Computed values

## Ir₈Os₃Lu₅B₂ in P6̄m2, No. 187
r2SCAN meta-GGA results
density ρ: 17.36 g cm⁻³
E_hull (compound itself excluded from the hull): 42 meV/atom
cohesive energy per atom: 7.12 eV atom⁻¹
Fermi-level density of states: 0.73 per eV per atom

## CuMgSc in P6̄2m, No. 189, spin-paired calculation
r2SCAN meta-GGA results
ΔH_f: -0.15 eV atom⁻¹

## RuK₃O₄ in I4̄2m, No. 121
r2SCAN meta-GGA results
maximum local magnetic moment: 0.48 μ_B
magnetic polarization J: 0.00 T
energy of the lowest non-ferromagnetic order relative to the ferromagnetic state: -3 meV per magnetic atom

## CrMn₂O₄ in Imma, No. 74
r2SCAN+U results
cell volume per atom: 11.0 Å³ per atom

## CsCl-type TlY
r2SCAN meta-GGA results
computed E_gap: 0.00 eV

## ruthenium diselenide (RuSe₂) in Pnnm, No. 58
HSE06 hybrid DFT results
computed minimum direct band gap: 1.98 eV

## Mn₂MgS₃ in P6₃/mcm, No. 193
r2SCAN meta-GGA results
maximum local magnetic moment: 4.30 μ_B
magnetic polarization J: 0.00 T
energy of the lowest non-ferromagnetic order relative to the ferromagnetic state: -150 meV per magnetic atom

## U₂O₃Cl₄ in C2/m, No. 12
r2SCAN+rVV10 results
density ρ: 4.71 g cm⁻³
E_hull (compound itself excluded from the hull): 30 meV/atom
cohesive energy per atom: 5.56 eV atom⁻¹

## Fe₄MnKCsO₉ in Cmcm, No. 63
r2SCAN+U results
cell volume per atom: 13.5 Å³ per atom

## Mg2TcO4 in Imm2
r2SCAN meta-GGA results
magnetic moment per atom: 0.00 μB/atom

## Mn₄MgO₈ in P1̄, No. 2
r2SCAN+U results
maximum local magnetic moment: 3.30 μ_B
magnetic polarization J: 0.00 T
energy of the lowest non-ferromagnetic order relative to the ferromagnetic state: -22 meV per magnetic atom

## Pb2MgIrO6 in C2/m
r2SCAN meta-GGA results
maximum local magnetic moment: 0.92 μ_B
magnetic polarization J: 0.00 T
magnitude of the spin polarisation P at the Fermi energy: 0.0 %
energy of the lowest non-ferromagnetic order relative to the ferromagnetic state: -113 meV per magnetic atom

## PtCdLa₂O₆ in P2₁/c, No. 14
HSE06 hybrid DFT results
computed minimum direct band gap: 3.31 eV

## KZnP in P213
HSEsol results
computed minimum direct band gap: 2.25 eV
density ρ: 3.19 g cm⁻³
E_hull (compound itself excluded from the hull): 102 meV/atom

## VSr₂O₃Br in Pmmn, No. 59
r2SCAN+U+rVV10 results
density ρ: 5.04 g cm⁻³
E_hull (compound itself excluded from the hull): -8 meV/atom

## In₆Pd₅ in P4/mmm, No. 123
DFT (PBE) results
ΔH_f: -0.46 eV atom⁻¹